Crystal; Case; Theory; Remark; Soft-mode frequency ωs in the b direction [cm⁻¹]; Soft-mode fraction of the ionic dielectric constant along b
rutile TiO₂ with 2 Bi_Ti and 1 V_O per 12-f.u. cell; energetically most favorable arrangement found, stress-free (P1), referred to the ideal rutile cell with a ≤ b; DFT (LDA); "the same calculation in r2SCAN+rVV10 missed its lab check; the rutile cell is partly reconstructed; the rutile cell can't hold a distortion that may lower it; functionals disagree on whether it's polar; the cell is polar, so this may be a frozen ferroelectric's response; undoped rutile TiO2 comes out much too soft"; 212; 0.13